Simulation summary

| crystal | space group | theory | inverse screening length [Å⁻¹] |
|---|---|---|---|
| In(SH)S | Pmn21, orthorhombic | a fit to the RPA's screening (on r2SCAN's bands) | 1.25 |